| crystal | space group | system | theory | result |
|---|---|---|---|---|
| HgZnTe2 | P3m1 | (11-20) surface, 6.8 Å film | HSEsol | IP 5.90 eV |
| AlN | - | neutral antisite nitrogen on the aluminum sublattice in a sheet, supercell of 32 atoms | DFT (PBE) | thickness t measured between outermost atomic centres 0.000 Å; average outward displacement of the defect's nearest neighbors -0.349 Å; maximum atomic displacement in the host lattice 0.349 Å |
| RhMg | - | thin film exposing the (110) face, thickness ≈ 11 Å, Ni substituted for the outermost Rh | DFT (PBEsol) | mean nearest-neighbour distance 2.574 Å; thickness t measured between outermost atomic centres 8.903 Å; nearest-neighbour separation between a substitutional atom and the host film 2.498 Å |
| In2TlP3 | #156 | (11-20) facet, t_film = 6.3 Å | DFT (PBEsol) | E_surf 0.66 J m⁻² |